Calculated properties

Crystal  Symmetry  Theory  Remark  Energy of mixing from Hf3ZrO8 and Ti3ZrO8 in the P-42m structure [meV/atom]
Hf2TiZrO8  P-42m  PBE  doubtful: the cell and its end members may not have kept one structure  -30.63